First-principles data

We ran RPBE on r²SCAN geometries on dissolved Rh in NbN [P-6m2] (rich limits set by the pure elements or spontaneous vacancies, ignoring other compounds) (remark: not checked against measurements) and found that its equilibrium interstitial diffusion activation energy Q in the Nb-rich limit, measured from its lowest-energy site is 8.08 eV and its equilibrium interstitial diffusion activation energy Q in the N-rich limit, measured from its lowest-energy site is 9.99 eV. When dissolved In in MoN [Pnma] (rich limits set by the pure elements or spontaneous vacancies, ignoring other compounds) is calculated with PBEsol on r²SCAN geometries (remark: not checked against measurements; the perfect host can distort, which makes this less sure; this route is in doubt), the equilibrium interstitial diffusion activation energy Q in the Mo-rich limit, measured from its lowest-energy site is 10.66 eV and the equilibrium interstitial diffusion activation energy Q in the N-rich limit, measured from its lowest-energy site is 11.73 eV. We ran optB86b-vdW on r²SCAN geometries on In solute in HfN (hafnium nitride) [Fm-3m] (rich limits from the elemental reference phases or the onset of spontaneous vacancy formation, neglecting secondary compound phases) (remark: not checked against measurements) and found that its equilibrium interstitial diffusion activation energy Q in the Hf-rich limit, measured from its lowest-energy site is 11.03 eV and its equilibrium interstitial diffusion activation energy Q in the N-rich limit, measured from its lowest-energy site is 12.69 eV. We ran DFT-r2SCAN on Nb solute in TiSi2 (titanium disilicide) [Cmcm] (rich limits from the elemental reference phases or the onset of spontaneous vacancy formation, neglecting secondary compound phases) (remark: not checked against measurements) and found that its equilibrium interstitial diffusion activation energy Q in the Ti-rich limit, measured from its lowest-energy site is 6.11 eV and its equilibrium interstitial diffusion activation energy Q in the Si-rich limit, measured from its lowest-energy site is 7.52 eV.